Simulation summary

- α-Ga2O3 (R-3c) with Nb on 6.25% of the Ga sites (2.6×10²¹ cm⁻³), periodic array of neutral dopants, at the undoped r2SCAN lattice, no spin-orbit coupling: r²SCAN (remark: not checked against measurements; dopant states pin the Fermi level, so the carrier count is an estimate) Nb-projected weight of the conduction-band edge 0.8 %, energy of the minority-spin conduction band edge relative to the majority-spin edge 0.038 eV